r²SCAN gives ZrNb2MoB4 in C2/m a cell volume per atom of 12 Å³/atom. r²SCAN gives UFe8Al4 in C2/m (remark: doubtful) a density of states N(E) averaged over approximately E_F ± 0.4 eV of 0.737 states/eV per atom, an electron spin polarization in an energy window around E_F of -37.94 % and a largest local magnetic moment (spin contribution) of 2.502 μB.